Computed values

A vacant Ga site (Va_Ga) in beta-gallium sesquioxide (4-fold O-coordinated Ga site, mean distance 1.84 Å, total magnetic moment 1 μB for q = -2 and 0 μB for q = -3, metastable configuration for q = -3) was studied in HISS (remark: one charge is never the lowest (negative U); an unsure charge correction; such values missed their lab check), where its emission FWHM at 0 K for electron capture in charge state -2 equals 0.60 eV.
Within DD-r²SCAN, a vacancy–H defect pair (Va_Ge–H_i) in diamond-cubic germanium (N↑ − N↓ equivalent to 1 μB at q = -2 and 0 μB at q = -3) (remark: less sure for a partly filled level; such values missed their lab check) is found to have a FWHM at 0 K of the luminescence from hole capture by a centre of charge -3 of 0.06 eV.